Simulation summary

According to ωB97M-V//ωB97X-D3(BJ), gaseous Ti(OEt)2 (name: diethoxotitanium) has a Ti 4s character of the orbital vacated on vertical ionization of 51 %, a Ti 3d character of the orbital vacated on vertical ionization of 45 % and a r_rms of the orbital vacated on vertical ionisation of 1.6 Å.